h-boron nitride [No. 194], Be(B)-N(B) pair
functional: hybrid DFT (HSE06)
remark: the host may rearrange around N_B(-1)
complex binding energy (positive means attraction) for Fermi level at the conduction band minimum: -0.09 eV

Ti3Ni4P4(001) slab [No. 6], top layer P, then Ni, Ni, P and Ti and, on the other side, top layer Ti, then P, Ni, Ni, P, Ti and Ti
functional: DFT (r2SCAN)
average surface energy of the two slab faces: 1.93 J m⁻²
average isotropic surface stress (positive = tensile): 1.0 N/m

monoclinic Sr2CaWO6, Vac(O)^{×}, site 4e at 0.36 0.03 0.27, O-rich
functional: DFT (r2SCAN)
E_form: 6.44 eV

AgCuCdSnSe4 [I-4], interstitial H
functional: r2SCAN+rVV10 with HSE06 band edges
(+1/0) CTL above the VBM: 0.61 eV
(+1/0) CTL below the CBM: 0.01 eV

Sr3SbBO3 [No. 194], N(O)
functional: r2SCAN with HSE06 band edges
remark: further charges may be stable
emission linewidth at 300 K for electron capture by the 0 charge state: 0.55 eV

scheelite-type potassium tetraoxorhenate(VII), (101) facet, top layer O, then O, Re and O, from the bulk band edges
functional: hybrid DFT (HSE06)
VBM depth below vacuum: 9.96 eV

double perovskite Ba2DySbO6, Zr(Dy), in the growth that favours it most
functional: r2SCAN with HSE06 band edges
energy of defect formation with the Fermi level at the gap centre: -0.29 eV

marcasite-type iron diphosphide [No. 58], Se(P), in the growth that favours it most
functional: r2SCAN with HSE06 band edges
remark: further charges may be stable
energy of defect formation with the Fermi level at the gap centre: 0.33 eV

LaMoO4F [C2/m], (110) surface, ending in F over O, from the bulk band edges
functional: DFT (r2SCAN)
E_vac − E_CBM: 4.51 eV

CdGaPS [No. 160], Eu(Cd), in the growth that favours it most
functional: r2SCAN with HSE06 band edges
E_f(q = +1, EF = E_VBM): 1.22 eV
E_f(q = 0, EF = E_VBM): 1.77 eV

CoSeO4·5H2O(011) slab [No. 2], top layer O (out of OH2), then 2 H (out of OH2) and H
functional: r2SCAN+U+rVV10
magnetic moment within the atomic spheres of the uppermost Co atoms: 2.62 μ_B

Ag2FeSnSe4(010) slab [No. 31], top layer 2 Se, then 2 Ag, from the bulk band edges
functional: r2SCAN+rVV10
VBM depth below vacuum: 5.06 eV

SrSnF6 [No. 225], Sb(Sn)
functional: r2SCAN with HSE06 band edges
ZPL energy for hole capture by the 0 charge state: 5.56 eV
structural relaxation energy after a defect of charge 0 captures a hole: 1.96 eV
⟨ħω⟩ (h⁺ capture, initial q = 0): 68 meV
lower bound on the electron–phonon coupling strength (Huang–Rhys S) for hole capture at defect charge 0: 28.7
classical barrier ΔEb for non-radiative hole capture in the 0 charge state: 1.65 eV
Eem (radiative h⁺ capture, initial charge 0): 3.60 eV

AgCuZnSiTe4 [No. 82], Vac(Ag), in the growth that favours it most
functional: r2SCAN+rVV10 with HSE06 band edges
E_f(q = 0, EF = E_VBM): 0.31 eV
E_f(q = -1, EF = E_VBM): 0.35 eV

Ba9La2S12(101) slab [No. 12], top layer 2 S, then Ba9La2S8
functional: r2SCAN+rVV10
specific surface energy: 0.47 J m⁻²

bixbyite indium sesquioxide [No. 206], Vac(In)-F(i) pair
functional: PBE0
remark: v_In–F_i(-2) can rearrange into a lower defect; the host may rearrange around v_In–F_i(-2); v_In–F_i(-4) may not be converged; v_In–F_i can rearrange into a lower defect; at or just beyond a band edge in HSE06
(-2/-4) CTL above the VBM: 3.06 eV
(-2/-4) CTL below the CBM: 0.24 eV